Computed values

compound, space group, functional, result, observed
pyrochlore bismuth pyrotitanate, -, DFT (r2SCAN), D_calc 7.56 g/cm3; energy relative to competing phases 56 meV per atom; E_coh per atom 5.45 eV/atom, -
tetragonal magnesium indium telluride, I-4, r²SCAN+rVV10, D_calc 5.15 g/cm3; energy relative to competing phases -11 meV per atom; E_coh per atom 3.05 eV/atom, "MgIn2Te4 (β-Cu2HgI4 type, I-42m): density = 5.39 g/cm³"
Ti2Ta3, R-3m, r²SCAN+rVV10, D_calc 12.02 g/cm3; energy relative to competing phases 71 meV per atom; E_coh per atom 6.90 eV/atom; Fermi-level density of states 1.30 per eV per atom, -
cubic strontium lead telluride (Sr3PbTe4), Pm-3m, r²SCAN+rVV10, D_calc 5.60 g/cm3; energy relative to competing phases 6 meV per atom; E_coh per atom 4.02 eV/atom, -
KHg2, P6/mmm, DFT (r2SCAN), D_calc 7.85 g/cm3; E_coh per atom 0.88 eV/atom; Fermi-level density of states 0.508 per eV per atom, "KHg2 (α, KHg2 type, orthorhombic, Imma): density = 7.95 g/cm³"
monoclinic erbium bismuth oxide (ErBiO4), P2/c, DFT (r2SCAN), D_calc 9.51 g/cm3; energy relative to competing phases -11 meV per atom, -
cinnabar mercury(II) telluride, -, DFT (r2SCAN), D_calc 8.32 g/cm3; E_coh per atom 1.53 eV/atom, "HgTe (F-43m): density = 8.2 g/cm³ (300 K), cohesive energy = 1.65 eV per atom"
cubic lithium cobalt beryllium silicide (LiCoBeSi), F-43m, DFT (r2SCAN), D_calc 4.31 g/cm3; energy relative to competing phases 154 meV per atom; E_coh per atom 3.90 eV/atom; Fermi-level density of states 0.49 per eV per atom, -
Li2Ba3Fe4As6, Immm, DFT (r2SCAN), D_calc 5.51 g/cm3; energy relative to competing phases 32 meV per atom; E_coh per atom 3.81 eV/atom, -
hexagonal NiZn2Ga intermetallic, P6_3/mmc, DFT (r2SCAN), D_calc 7.85 g/cm3; energy relative to competing phases 36 meV per atom; E_coh per atom 2.83 eV/atom; Fermi-level density of states 0.24 per eV per atom, -
rhombohedral ThPt15In2Sn2 intermetallic, R-3m, DFT (r2SCAN), D_calc 17.97 g/cm3; energy relative to competing phases 30 meV per atom; E_coh per atom 5.67 eV/atom; Fermi-level density of states 0.49 per eV per atom, -
monoclinic Ga3Ge2As2, Cm, DFT-PBEsol, D_calc 5.24 g/cm3; Fermi-level density of states 0.23 per eV per atom, -
orthorhombic barium palladium sulfide (Ba5Pd4S2), Immm, DFT-PBEsol, D_calc 6.09 g/cm3; energy relative to competing phases 79 meV per atom; Fermi-level density of states 0.09 per eV per atom, -
tetragonal CaZr(AsO4)2, I-4m2, DFT (r2SCAN), D_calc 4.58 g/cm3; energy relative to competing phases 9 meV per atom; E_coh per atom 5.40 eV/atom, -
monoclinic Ru3OsGa4Al4 intermetallic, C2, DFT (r2SCAN), D_calc 8.79 g/cm3; energy relative to competing phases 9 meV per atom; E_coh per atom 4.96 eV/atom, -
cubic lithium palladium hydride (LiPdH3), Pm-3m, DFT (r2SCAN), D_calc 4.58 g/cm3; energy relative to competing phases 11 meV per atom; E_coh per atom 2.84 eV/atom; Fermi-level density of states 0.11 per eV per atom, -
rhombohedral Sn7GeSe16, R-3m, DFT (r2SCAN), D_calc 5.60 g/cm3; E_coh per atom 3.18 eV/atom, -
cubic sodium fluoride, Pm-3m, DFT (r2SCAN), D_calc 3.20 g/cm3; energy relative to competing phases 143 meV per atom; E_coh per atom 3.79 eV/atom, "NaF (Fm-3m): cohesive energy = 181.8 kcal/mol, or 3.942 eV per atom; NaF (villiaumite, Fm-3m): density = 2.8 g/cm³"
monoclinic lithium nickel oxide (LiNi4O5), C2/m, DFT (r2SCAN), D_calc 6.09 g/cm3; energy relative to competing phases 6 meV per atom, -
CaYbSi, F-43m, r²SCAN+rVV10, D_calc 4.60 g/cm3; energy relative to competing phases 63 meV per atom; E_coh per atom 3.62 eV/atom, -
tetragonal La3Ni2B2N3, I4/mmm, DFT (r2SCAN), D_calc 7.06 g/cm3; energy relative to competing phases 14 meV per atom; E_coh per atom 5.93 eV/atom; Fermi-level density of states 0.35 per eV per atom, "density = 6.942 g/cm³ (tetragonal, calculated from X-ray cell)"
CdZnGe2As4, I-4, DFT (r2SCAN), D_calc 5.41 g/cm3; energy relative to competing phases 10 meV per atom; E_coh per atom 2.90 eV/atom, -
tetragonal Mg13GeO12, P4/nmm, DFT (r2SCAN), D_calc 3.66 g/cm3; energy relative to competing phases 60 meV per atom; E_coh per atom 5.02 eV/atom; Fermi-level density of states 0.03 per eV per atom, -
BiScSe, P4/nmm, r²SCAN+rVV10, D_calc 7.31 g/cm3; energy relative to competing phases 112 meV per atom; E_coh per atom 4.34 eV/atom; Fermi-level density of states 0.46 per eV per atom, -
monoclinic zinc diarsenide, C2/c, DFT (r2SCAN), D_calc 5.26 g/cm3; energy relative to competing phases 18 meV per atom; E_coh per atom 2.61 eV/atom, ZnAs2 (P21/c): density = 5.08 g/cm³
hexagonal tantalum(IV) carbide, P6_3/mmc, r²SCAN+rVV10, D_calc 14.18 g/cm3; energy relative to competing phases 53 meV per atom; E_coh per atom 8.69 eV/atom; Fermi-level density of states 0.20 per eV per atom, "TaC (Fm-3m): cohesive energy = 391 kcal/mol; TaC (face-centred cubic, Fm-3m): density = 14.3 g/cm³"
trigonal hafnium(IV) selenite, P-3, r²SCAN+rVV10, D_calc 5.34 g/cm3; energy relative to competing phases 29 meV per atom; E_coh per atom 5.06 eV/atom, -
Bi2Co3O9, I23, DFT (r2SCAN), D_calc 7.58 g/cm3; energy relative to competing phases 29 meV per atom; E_coh per atom 4.32 eV/atom, -
monoclinic copper bismuth telluride (Cu2Bi4Te), C2/m, r²SCAN+rVV10, D_calc 9.04 g/cm3; E_coh per atom 2.99 eV/atom; Fermi-level density of states 0.15 per eV per atom, -
trigonal LaSi3O2, P-3m1, DFT (r2SCAN), D_calc 3.95 g/cm3; energy relative to competing phases 67 meV per atom; E_coh per atom 5.86 eV/atom, -
antiperovskite Y3AlC, -, DFT (r2SCAN), D_calc 4.35 g/cm3; energy relative to competing phases -92 meV per atom; E_coh per atom 5.25 eV/atom; Fermi-level density of states 0.09 per eV per atom, -
orthorhombic K2(NO3)(N3), Pmc2_1, r²SCAN+rVV10, D_calc 2.28 g/cm3; energy relative to competing phases 76 meV per atom; E_coh per atom 4.00 eV/atom, -